First-principles data

Crystal	Symmetry	Functional	Remark	net magnetization [Bohr magnetons per atom]
Li₂Ca₅(CO₃)₆·2H₂O	P2₁/c	HSE06+D3	-	0.0
NaLiSiB₃	P6₃mc	DFT (r2SCAN)	-	0.0
Sr₄GeP₄	P-43n	DFT (r2SCAN)	-	0.0
Hf₁₃Ge₂N₁₂	R-3m	DFT (r2SCAN)	-	0.0
Hf₄Te₅	P6₃/mmc	r2SCAN+D3	the magnetic order is undecided	0.1
Zn₈Al₈BiAs₇S₈	R3m	r2SCANh	-	0.0
Co2HgAs2	I4/mmm	DFT (r2SCAN)	-	0.0
fergusonite lanthanum orthoniobate	C2/c	DFT (PBEsol)	-	0.0